Simulation summary

Calculations on the reaction Al(Me-amd)(CH3)* → Al(Me-amd)* + CH3* on Ru(10-11) (Me-amd: N,N'-dimethylacetamidinate) with rev-vdW-DF2 (remark: this method missed its lab check) yield an activation barrier from the adsorbed reactant of 0.51 eV. Calculations on scission of surface-bound SiF(CH₃)₃ into surface-bound SiF(CH₃)₂ and CH₃ on Mo(110) with optB88-vdW//rev-vdW-DF2 (remark: the same calculation in rev-vdW-DF2 missed its lab check; a lower path, on which other bonds change too, may exist) yield an activation barrier from the adsorbed reactant of 1.65 eV and an energy of the transition state relative to the gas-phase reactant of 1.01 eV.